First-principles data

tetragonal Hg2SnSiP4 (I-4, No. 82) was studied in DFT-LDA, where its mean atomic volume equals 22.5 Å³/atom.